cubic AlNi3 in Pm-3m, No. 221, L1₂, sheared along [1-10] on (111), normal and other shear stresses relaxed / GGA-PBEsol / separation of the nickel–aluminum neighbours most extended by the load when sheared to 16.2% strain 2.682 Å / separation of the nickel–aluminum neighbours most extended by the load when sheared to 17.5% strain 2.701 Å / separation of the nickel–aluminum neighbours most extended by the load when sheared to 19.2% strain 2.727 Å / separation of the nickel–aluminum neighbours most extended by the load when sheared to 21% strain 2.754 Å